Compound	Case	Functional	Remark	¹⁷O quadrupole coupling C_Q (eQV_zz/h) [MHz]
amorphous mixed oxide of indium, gallium and zinc in the atomic proportions 3:1:1	O atom (bonded to 3 In and 1 Zn; 3.08 Å from the defect) at an O vacancy (charge +2; the missing O was bonded to 3 In; nearest metals In at 2.2 Å, In at 2.5 Å, In at 3.1 Å, Ga at 3.5 Å and In at 3.5 Å)	LAK on r2SCAN geometries	such values missed their lab check; a learned potential made the glass	1.99
amorphous mixed oxide of indium, gallium and zinc in the atomic proportions 1:4:1	O atom (bonded to 3 Ga at 1.88 to 1.90 Å), no defects, quench #6	r2SCAN with semicore states	such values missed their lab check; a learned potential made the glass	6.23
amorphous In-Ga-O with In:Ga = 2:1	O atom (bonded to 4 In at 2.15 to 2.34 Å), no defects, quench #7	r2SCAN with semicore states	such values missed their lab check; a learned potential made the glass	1.57
amorphous mixed oxide of indium, gallium and zinc in the atomic proportions 3:2:1	O atom (bonded to 2 In and 1 Ga at 1.88 to 2.26 Å), no defects, quench #5	r2SCAN with semicore states	such values missed their lab check; a learned potential made the glass	4.59
amorphous In-Zn-O with In:Zn = 2:1	O atom (bonded to 4 In; 3.52 Å from the defect) at an O vacancy holding two H (charge +2; as one H on metal and a hydroxyl; the missing O was bonded to 2 In and 2 Zn; nearest metals Zn at 2.2 Å, In at 2.2 Å, Zn at 2.3 Å, In at 2.6 Å and In at 2.9 Å)	HSE06 on r2SCAN geometries	such values missed their lab check; a learned potential made the glass; includes a lasting rearrangement of the glass	1.81
amorphous Ga-Zn-O with Ga:Zn = 1:1	O atom (bonded to 2 Ga and 2 Zn at 1.88 to 2.12 Å), no defects, quench #4	r2SCAN with semicore states	such values missed their lab check; a learned potential made the glass	3.60
amorphous Ga-Zn-O with Ga:Zn = 2:1	O atom (bonded to 2 Ga and 1 Zn; 2.88 Å from the defect) at an O vacancy holding two H (charge 0; as two H on metals; the missing O was bonded to 2 Ga and 1 Zn; nearest metals Ga at 1.7 Å, Ga at 1.9 Å, Zn at 2.0 Å, Zn at 3.0 Å and Ga at 3.1 Å)	LAK on r2SCAN geometries	such values missed their lab check; a learned potential made the glass	5.73